Computed values

compound; symmetry; case; theory; density of states within about 0.2 eV of the Fermi level [states/eV per atom]
NbV5W4; P4/mmm; (101) surface, 12.0 Å film; BLYP; 0.964
orthorhombic YNiGe₂; #63; (1 0 0)-oriented surface, film thickness 10.1 Å; PBEsol; 0.574